Computed values

When Mn3WO6 (R-3) is calculated with PBEsol+DMFT (remark: not the ground state), the calculated energy gap is 2.73 eV.
We ran r2SCAN on Cu2InBSe4 (Ama2) and found that its volume per atom is 20.7 Å³ per atom.
When La2Mo4O15 (P21/c) ((001) plane strained biaxially by +1%) is calculated with r²SCAN0+SOC, the calculated energy gap is 5.76 eV.
We ran SevenNet-0 (machine-learned potential) on MgZr2Pt4Zn (R-3m) (R-3m-ordered, unlike-pair fraction 50%) and found that its volume per atom is 17.7 Å³ per atom.